Computed values

near-interface H-decorated C_Si defect in the polar-face SiO2/4H-SiC stack, 5.8 Å deep in 4H-SiC, interface 1, Si-face (0001) 4H-SiC/SiO2 by HISS (remark: one site in one model; the passivant doesn't stay bonded at the defect; the same calculation in HSE06 missed its lab check) → defect level (+1/0) above EV of 4H-SiC 1.71 eV, defect level (0/-1) above EV of 4H-SiC 3.17 eV